Rb2AuI5 (I4mm)
functional: r2SCAN+rVV10 shifted to the HSE06 gap
RI at 589 nm: 1.07

FeCr2Se4 (C2/m)
functional: r2SCAN shifted to the HSE06 gap
refractive index at 589 nm in a direction 4° from the a axis: 4.53

monoclinic rubidium gold iodide RbAuI3 (C2/m)
functional: r2SCAN+rVV10 shifted to the HSE06 gap
RI at 589 nm: 1.69

tetragonal cesium copper bromide Cs2CuBr7 (I4/mmm)
functional: r2SCAN+rVV10 shifted to the HSE06 gap
RI at 589 nm: 1.63